Simulation summary

compound, case, theory, remark, result
α-cristobalite SiO2(101) with 4.9 single silanols per nm², "reaction O-SiMe(NMe2)2* + H2O → O-SiMe(NMe2)(OH)* + HNMe2 (co-reactant's ligand exchange; following O-H* + SiMe(NMe2)3 → O-SiMe(NMe2)2* + HNMe2; the grafted Si is bonded to one O of the surface), 1.63 nm² cell", r²SCAN+rVV10, this method missed its lab check on barriers; a higher saddle may lie on the way, ΔE‡ relative to the adsorbed reactants 0.85 eV; transition state energy E_TS referenced to the non-interacting reactants 0.08 eV; reverse barrier from an intermediate 0.08 eV
otherwise H-saturated Ge(110), "reaction Si3H8(g) → Si3H7* + H* (dissociative adsorption) at two bonded surface atoms (bare Ge and bare Ge), surface cell area 1.36 nm²", HSE06-D3(BJ)//r²SCAN+rVV10, r2SCAN+rVV10 missed its lab check on barriers; a lower path may exist, "activation energy with respect to the adsorbed reactant 0.89 eV; relative energy of the transition state (zero = separated reactants) 0.14 eV; backward reaction barrier 2.19 eV; ΔE‡_overall, largest rise from any state to a subsequent one 0.89 eV"
(100) silicon with a 2×1 dimer reconstruction and every dimer atom singly H-terminated, "etch step (*Si)2(*SiH)Si• + IF5(g) → (*Si)2(*SiH)SiF + IF4(g) (the dangling bond taking F from IF5), 1.18 nm² supercell", rev-vdW-DF2//r²SCAN+rVV10, r2SCAN+rVV10 missed its lab check on barriers; semilocal DFT tends to lower or remove radicals' barriers, reaction barrier measured from the adsorbed initial state -0.03 eV; transition state energy E_TS referenced to the free reactants -0.37 eV